Calculations on Hf2TiSnB4 [No. 166] with PBEsol yield a net magnetization of 0.00 Bohr magnetons per atom.